Computed values

| Compound | Space group | Theory | Remark | Energy per atom referenced to the Pm-ordered phase with 44% unlike pairs [meV per atom] |
|---|---|---|---|---|
| AsIn$_{2}$P | Pm | BLYP | doubtful: it includes the strain energy of another functional's geometry | -0.672 |